Calculated properties

Q: What does r2SCAN molecular dynamics give for the recoil ejection of P from the surface of bare GaP(110) (kick along the outward normal to the P atom, which has 3 P-Ga bonds to the surface and lies 0.01 Å below the highest atom, 1.25 nm² cell at 0 K, one trajectory after a recoil of 8.15 eV)?
A: The kinetic energy of the P along the normal (at 88.89 fs) is 0.86 eV.